Calculated properties

[r²SCAN+D3(BJ)] LaHBrI in P-3m1, no. 164, in the YHBrI lattice: arithmetic mean of the Voigt and Reuss shear moduli = 21.64 GPa, E_Hill = 56.11 GPa, elastic stiffness c11 = 116.3 GPa, elastic stiffness c12 = 39.40 GPa, elastic stiffness c13 = 19.66 GPa
[DFT (PBEsol)] intermetallic AgZn5 in P-62m, no. 189: elastic stiffness c44 = 58.62 GPa, ν (Hill average) = 0.284, polycrystalline longitudinal sound velocity = 4.523 km s⁻¹, polycrystalline transverse sound velocity = 2.483 km s⁻¹, Θ_D (elastic) = 339.8 K
[r2SCAN meta-GGA] UCu2P2 (uranium copper phosphide) in P-3m1, no. 164, +2.25% equibiaxial strain in (10-10), other strain components zero: computed E_g = 0.00 eV
[r²SCAN+D3(BJ)] TaPtSe3Te in Cm, -2% biaxial strain in the (100) plane: electronic density of states near the Fermi level (within about 0.2 eV) = 0.554 states/eV per atom, strain energy = 7.781 meV atom⁻¹, direction-averaged in-plane stress σ_ip (positive for tension) = -2.697 GPa
[MS-B86bl] intermetallic ZrCoNi2Al4 in P4/mmm, no. 123, in the TiCoNi2Al4 lattice: electronic density of states near the Fermi level (within about 0.2 eV) = 0.457 states/eV per atom
[PBEsol+D3] MgHgPb2P4 (magnesium mercury lead phosphide) in I-4, no. 82: minimum optical phonon frequency ω_min at the Γ point (imaginary modes negative) = 42.92 cm^-1
[r2SCAN meta-GGA] intermetallic UIrPb2 in Immm, no. 71 (remark: doubtful: it relaxed to a cell whose proportions differ from the given one's by over 8%): ΔH_f = -0.08 eV per atom
[DFT (PBEsol)] In3GaAs3Sb in Amm2, on the lattice of In3GaP3Sb: arithmetic mean of the Voigt and Reuss shear moduli = 26.60 GPa, E_Hill = 71.65 GPa, ν (Hill average) = 0.347, polycrystalline longitudinal sound velocity = 4.328 km s⁻¹, polycrystalline transverse sound velocity = 2.097 km s⁻¹, Θ_D (elastic) = 236.5 K
[r2SCAN meta-GGA] VMn2GaO6 (vanadium manganese gallium oxide) in R3, no. 146, -0.8% (0001) biaxial strain: V/N = 10.0 Å^3/atom
[optB88-vdW] C14H20MnN2O10 in P-1, no. 2: ΔH_f = -0.59 eV per atom
[PET-MAD-S 1.6 (machine-learned potential)] TaMo2N3 (tantalum molybdenum nitride) in R32, no. 155: elastic stiffness c44 = 103.7 GPa, ν (Hill average) = 0.286, polycrystalline longitudinal sound velocity = 5.952 km s⁻¹, polycrystalline transverse sound velocity = 3.257 km s⁻¹, Θ_D (elastic) = 496.3 K
[HLE16] Ba3As2S8 in P-3m1, no. 164: m_e* = 0.55 m₀
[MS-PBEl] Pd3Pt3Ge8 (palladium platinum germanide) in P2/m, no. 10: computed E_g = 0.00 eV
[r2SCAN meta-GGA] Hf6AlGaN2 (hafnium aluminum gallium nitride) in Amm2, no. 38, uniaxially strained by +1.6% along [001], zero transverse strain: electronic density of states near the Fermi level (within about 0.2 eV) = 0.454 states/eV per atom, strain energy = 2.999 meV atom⁻¹, uniaxial normal stress (compression negative) = 3.737 GPa
[r2SCAN meta-GGA] Y8C2BiP3 in Amm2, no. 38: ΔH_f = -0.94 eV per atom
[r2SCAN meta-GGA] intermetallic Hf5Ru3 in P4/mmm, no. 123: ΔH_f = -0.60 eV per atom
[r2SCAN meta-GGA] Ca2Ga2O5 (calcium gallium oxide) in Ima2, no. 46, +2% equibiaxial strain in (001), other strain components zero: strain energy = 9.670 meV atom⁻¹, direction-averaged in-plane stress σ_ip (positive for tension) = 6.443 GPa
[LC-ωPBE] Cs4Se2TeS3 in Cc, no. 9, P1 atomic arrangement with 62% mixed pairs (remark: doubtful: it includes the strain energy of another functional's geometry): relative energy taking the P1 atomic ordering with 75% unlike-species pairs as zero = 0.049 meV atom⁻¹
[DFT (PBEsol)] BaMn2F6 (barium manganese fluoride) in P-31m, no. 162: V/N = 16.3 Å^3/atom
[PBEsol+DMFT] intermetallic LaNi4Al2 in I4/mmm, no. 139: computed E_g = 0.00 eV
[r²SCAN+rVV10] intermetallic Ti5Fe4Rh in P4/mmm, no. 123 (remark: doubtful): electronic density of states near the Fermi level (within about 0.2 eV) = 0.485 states/eV per atom, spin polarisation in the vicinity of the Fermi level = 34.50 %, largest local spin magnetic moment μ_spin = 1.355 Bohr magnetons
[DFT (PBEsol)] Cu2SrSe2 (copper strontium selenide) in P-3m1, no. 164: minimum optical phonon frequency ω_min at the Γ point (imaginary modes negative) = 40.89 cm^-1
[HSE06+D3(BJ)] C7H6N2S8 in C2 (remark: doubtful: a missing or small moment may come from starting with too little spin, or none): electronic density of states near the Fermi level (within about 0.4 eV) = 0.108 states/eV per atom
[PET-MAD-S 1.6 (machine-learned potential)] Sn3Te (tin telluride) in P4/mmm, no. 123: V/N = 30.1 Å^3/atom
[RPA@r²SCAN] Ti2SiPTe2 in P-4m2, no. 115: ΔH_f = -0.73 eV per atom
[PET-MAD-S 1.6 (machine-learned potential)] intermetallic Ba2IrCuGa4 in Amm2, no. 38: V/N = 23.0 Å^3/atom
[B3LYP] SrCdYTaO6 in F-43m, no. 216: computed E_g (direct) = 4.166 eV
[rigid-ion Morse (force field)] Mg2SnO4 (magnesium tin oxide) in P-3m1, no. 164: V/N = 12.4 Å^3/atom
[PET-MAD-S 1.6 (machine-learned potential)] SrLa2Al2Ge4 (strontium lanthanum aluminum germanide) in P-1, no. 2, P-1-ordered: polycrystalline transverse sound velocity = 2.342 km s⁻¹, Θ_D (elastic) = 271.4 K
[HSE06 hybrid DFT] RbKCl2F12 in R-3, no. 148, +2% equibiaxial strain in (11-20), other strain components zero: mean nearest-neighbor separation = 1.926 Å, smallest first-neighbour distance of fluorine = 1.765 Å, longest center-to-vertex distance in the F coordination polyhedron = 1.776 Å
[DFT (PBEsol)] IrRu4Ag3 in P3m1: crystallographic density D_x = 13.14 g/cm³, mean nearest-neighbor separation = 2.653 Å, a-axis lattice constant = 2.729 Å, c-axis lattice parameter = 18.02 Å, average nearest-neighbor distance at the 12-coordinate Ru site = 2.688 Å
[PET-OMat-S (machine-learned potential)] B4P3As in P3m1, no. 156: ΔH_f = -0.29 eV per atom